Calculated properties

Formula & Space group & System & Theory & Remark & Result \\
\hline
rock salt ZrAs & - & - & LDA+SOC & - & electronic density of states near the Fermi level (within about 0.2 eV) 0.515 states/eV per atom; avg. Fermi velocity vF 7.202 10⁵ m/s \\
NbTiSiGe & Pm & - & LDA & - & electronic density of states near the Fermi level (within about 0.2 eV) 0.558 states/eV per atom \\
trigonal CaGaAl₂As & P3m1 & - & PW91 & - & electronic density of states near the Fermi level (within about 0.2 eV) 0.205 states/eV per atom \\
PdBr₂ & - & atomically thin sheet & rSCAN & - & electronic density of states near the Fermi level (within about 0.2 eV) 2.036 states/eV per atom \\
orthorhombic HfSnSe₄ & Cmmm & - & GGA-PBE & - & electronic density of states near the Fermi level (within about 0.2 eV) 0.207 states/eV per atom \\
fluorite-type Al₂Cu & - & +3% biaxial strain in the (001) plane, other dimensions held & GGA-PBE & - & electronic density of states near the Fermi level (within about 0.2 eV) 0.305 states/eV per atom; avg. Fermi velocity vF 10.94 10⁵ m/s; strain energy per atom 17.07 meV per atom; half-trace of the in-plane stress tensor (compression negative) 5.610 GPa \\
C15 ZrZn2 & Fd-3m & at 2.5 GPa & LDA & - & electronic density of states near the Fermi level (within about 0.2 eV) 1.214 states/eV per atom \\
hexagonal Ru₂CoNi & P-6m2 & on the lattice of Ru2PtNi & GGA-PBEsol & - & electronic density of states near the Fermi level (within about 0.2 eV) 1.225 states/eV per atom; spin polarisation near the Fermi level 12.96 %; maximum site-projected spin moment 1.228 μB; orientationally averaged unscreened plasma frequency 5.677 eV; in-plane Drude plasma frequency 6.390 eV; ħω_p,c 3.874 eV \\
trigonal Pt₃TeSe₅ & P3m1 & +1.6% biaxial strain in the (0001) plane & r2SCAN+D3(BJ) & doubtful & electronic density of states near the Fermi level (within about 0.2 eV) 0.320 states/eV per atom \\
trigonal LiAgGa₂Si₂ & P-3m1 & at 6 GPa & GGA-PBEsol & - & electronic density of states near the Fermi level (within about 0.2 eV) 0.236 states/eV per atom \\
NbWTe₄ & - & atomically thin sheet & GGA-PBE & - & electronic density of states near the Fermi level (within about 0.2 eV) 0.645 states/eV per atom \\
tetragonal Al₂PSb & P4/mmm & - & LDA & - & electronic density of states near the Fermi level (within about 0.2 eV) 0.471 states/eV per atom; avg. Fermi velocity vF 6.268 10⁵ m/s \\
tetragonal InNaO & P4/mmm & - & GGA-PBE & - & electronic density of states near the Fermi level (within about 0.2 eV) 0.220 states/eV per atom; avg. Fermi velocity vF 5.291 10⁵ m/s \\
hexagonal WC & P-6m2 & -2% biaxial strain in the (0001) plane & GGA-PBE & - & electronic density of states near the Fermi level (within about 0.2 eV) 0.130 states/eV per atom; strain energy per atom 24.26 meV per atom; half-trace of the in-plane stress tensor (compression negative) -19.02 GPa \\
hexagonal AgCuN & P-6m2 & - & GGA-PBEsol & - & electronic density of states near the Fermi level (within about 0.2 eV) 0.401 states/eV per atom; avg. Fermi velocity vF 5.262 10⁵ m/s \\
α-Tl & - & +0.5% biaxial strain in the (0001) plane & GGA-PBE & - & electronic density of states near the Fermi level (within about 0.2 eV) 0.451 states/eV per atom; avg. Fermi velocity vF 10.41 10⁵ m/s; strain energy per atom 0.127 meV per atom; half-trace of the in-plane stress tensor (compression negative) 0.231 GPa \\
orthorhombic AlBP₂ & Pmma & - & revTPSS & doubtful & electronic density of states near the Fermi level (within about 0.2 eV) 0.030 states/eV per atom \\
tetragonal La₂HgGeO₆ & P4/mmm & - & r²SCAN & - & electronic density of states near the Fermi level (within about 0.2 eV) 0.422 states/eV per atom \\
trigonal V₂SSe₂ & P-3m1 & at 2 GPa & LDA & doubtful & electronic density of states near the Fermi level (within about 0.2 eV) 1.244 states/eV per atom; spin polarisation near the Fermi level 1.59 % \\
rhombohedral PtAuIn₂Ge₂ & R-3m & -1.6% uniaxial strain along [11-20] & GGA-PBE & - & electronic density of states near the Fermi level (within about 0.2 eV) 0.395 states/eV per atom; strain energy per atom 0.362 meV per atom; uniaxial stress (tension positive) -0.456 GPa \\
PdCoSi2 & P21/m & +2.25% uniaxial strain along [100] & GGA-PBE & - & electronic density of states near the Fermi level (within about 0.2 eV) 0.316 states/eV per atom; strain energy per atom 3.092 meV per atom; uniaxial stress (tension positive) 3.274 GPa \\
tetragonal YTi₂Sn₂Sb & P4mm & at 2 GPa & AM05 & - & electronic density of states near the Fermi level (within about 0.2 eV) 0.907 states/eV per atom \\
orthorhombic KInCu₂O₄ & Amm2 & - & GGA-PBE & - & electronic density of states near the Fermi level (within about 0.2 eV) 0.354 states/eV per atom \\
Mo & Im-3m & - & PBE+SOC & - & electronic density of states near the Fermi level (within about 0.2 eV) 0.628 states/eV per atom; avg. Fermi velocity vF 7.788 10⁵ m/s \\